DFT results

* tetragonal Y2CoTiO6 (P4/mmm): MACE-MPA-0 (machine-learned potential) (remark: without LO-TO splitting) maximum zone-center phonon frequency (no LO-TO splitting) 678 cm⁻¹
* cubic CsTlCl3 (Fm-3m): SevenNet-l3i5 (machine-learned potential) average volume per atom 37 A^3/atom
* Hf2Zr2Se4Te3S, 2D sheet, uniaxial ε = +1% along the shortest lattice translation: HSE06 hybrid DFT (remark: doubtful: the step to a band edge, which was taken from another method's bands, may not hold here) computed bandgap 0.2 eV
* ScGaN2 (R-3m): DFT (PBE) Hill-averaged shear modulus GH 91.45 GPa, E_VRH 238.3 GPa, single-crystal elastic constant C11 398.2 GPa, single-crystal elastic constant C12 126.1 GPa, single-crystal elastic constant C13 89.48 GPa